First-principles data

[r2SCAN meta-GGA] Fe7Co (space group Im-3m): magnetisation μ0M in r2SCAN = 2.52 T